{"compound": "amorphous HfO2 bearing 6.7 OH groups per square nanometer", "system": "C atom (in a molecule with no bond to the surface; bonded to H, 2 C and Ru; one of 8 alike) of intact adsorbed Ru(EtCp)2, 0.84 nm⁻² coverage", "method": "PBEsol ΔSCF on r2SCAN+rVV10 geometries", "remark": "its lab check passed, but had no case like this; one small patch, and a learned potential made the glass", "BE(C 1s) relative to E_vac of the surface prior to adsorption (single-line experimental calibration) [eV]": 289.22}
{"compound": "α-cristobalite SiO2(101) surface with 4.9 single silanol groups per nm²", "system": "C atom (in C2H5Cl3W; bonded to 3 H and C) of the adsorbed product of the step O-WCl4* + BEt3 → O-WEtCl3* + BEt2Cl (earlier: WCl5 binds at O-H and loses Cl as HCl), 0.61 nm⁻² coverage", "method": "r2SCAN ΔSCF on r2SCAN+rVV10 geometries", "remark": "its lab check passed, but had no case like this; the product may have lower forms", "BE(C 1s) relative to E_vac of the surface prior to adsorption (single-line experimental calibration) [eV]": 290.26}
{"compound": "amorphous Si3N4 with 4.3 NH2 and 4.3 NH per nm²", "system": "C atom (in a molecule with no bond to the surface; bonded to 3 H and C) of intact adsorbed EtOH, coverage 0.86 per nm²", "method": "r2SCAN ΔSCF on r2SCAN+rVV10 geometries", "remark": "its lab check passed, but had no case like this; one small patch, and a learned potential made the glass; the surface is metastable, as it has a lower form", "BE(C 1s) relative to E_vac of the surface prior to adsorption (single-line experimental calibration) [eV]": 289.30}
{"compound": "surface-hydroxylated m-ZrO2(-111) (4.5 OH_br/nm²)", "system": "C atom (bonded to H, C and 2 Co) of intact adsorbed dicobalt hexacarbonyl tert-butylacetylene, 0.75 nm⁻² coverage", "method": "HSE06 ΔSCF on r2SCAN+rVV10 geometries", "remark": "its lab check passed, but had no case like this; at best metastable, as a reacted form is lower; less sure, as electrons probably drifted into a level that the hole pulls down", "BE(C 1s) relative to E_vac of the surface prior to adsorption (single-line experimental calibration) [eV]": 289.29}
{"compound": "pristine (110) facet of rutile-type TiO2", "system": "C atom (in C5H7O2; bonded to H and 2 C) of reacted acetylacetone (enol) (split into C5H7O2 (on Ti) and H (on O)), 0.87 nm⁻² coverage", "method": "HSE06 ΔSCF on r2SCAN+rVV10 geometries", "remark": "other products may be lower", "BE(C 1s) relative to E_vac of the surface prior to adsorption (single-line experimental calibration) [eV]": 290.11}
{"compound": "surface-hydroxylated (0001) α-Al2O3 (areal density of bridging OH = 15.3 nm⁻²)", "system": "C atom (bonded to 3 H and O; one of 4 alike) of intact adsorbed Ti(OMe)4, 0.73 nm⁻² coverage", "method": "PBEsol ΔSCF on r2SCAN+rVV10 geometries", "remark": "its lab check passed, but had no case like this", "BE(C 1s) relative to E_vac of the surface prior to adsorption (single-line experimental calibration) [eV]": 290.97}
{"compound": "(2×1)-reconstructed Si0.5Ge0.5(100) with each dimer atom capped by a single Cl", "system": "C atom (in C4H10AlO; bonded to 3 H and Al) of reacted AlMe2(OiPr) (split into C4H10AlClO (with Cl from the slab, with no bond to the surface) and CH3 (on Ge)), 0.82 nm⁻² coverage", "method": "PBEsol ΔSCF on r2SCAN+rVV10 geometries", "remark": "its lab check passed, but had no case like this; one random arrangement of the alloy; other products may be lower", "BE(C 1s) relative to E_vac of the surface prior to adsorption (single-line experimental calibration) [eV]": 289.16}